DFT results

Calculations on orthorhombic PdSe2 (Pbca) with r2SCAN+rVV10 yield a heat of formation of -0.3 eV per atom.
Calculations on ordered Mg<sub>5.75</sub>Zn<sub>0.25</sub>SbAsN<sub>2</sub> (P4/mmm, no. 123) with HSE06 with spin-orbit coupling where it matters, at 300 K yield a hole density-of-states effective mass (HSE06) of 0.52 mₑ.
Calculations on the (0 0 1) face of Mo<sub>4</sub>NiPt<sub>3</sub> (Pmmn, no. 59) with r2SCAN meta-GGA yield an electron work function of 5.2 eV.
With r2SCAN meta-GGA, we obtain for the (100) surface of Ca5Ag2Sn4 (Pbam) an electron work function of 3.1 eV.
With HSE06 hybrid DFT, we obtain for yttrium hafnate pyrochlore a static k value of 38.
With r2SCAN meta-GGA, we obtain for the (11-21) surface of PaTc3B2 (P6/mmm) an electron work function of 4.1 eV.
With DD-r2SCANH with spin-orbit coupling, we obtain for CuInMo<sub>2</sub>O<sub>8</sub> (P-1, no. 2) a calculated E<sub>g</sub> of 4.2 eV.
With r2SCAN meta-GGA, we obtain for La<sub>3</sub>Sc<sub>2</sub>Hf<sub>5</sub>N<sub>10</sub> (C2/m, no. 12) (ISPIN = 1) an atomic volume of 13 Å^3/atom.
With r2SCAN meta-GGA, we obtain for WB<sub>2</sub>O<sub>6</sub> (P2/c, no. 13) a net magnetization of 0.0 μB/atom.
Calculations on PtTe<sub>16</sub>S<sub>7</sub>O<sub>56</sub> (Pm, no. 6) with r2SCAN+rVV10 yield an atomic volume of 14 Å^3/atom.
With RPBE, we obtain for the (0 0 1) face of WNi<sub>5</sub>Cu<sub>3</sub> (Pmm2, no. 25) a RPBE adsorption energy of CO of -1.23 eV.
With r2SCAN meta-GGA, we obtain for ScTi<sub>8</sub>N<sub>9</sub> (I4/mmm, no. 139) an atomic volume of 10 Å^3/atom.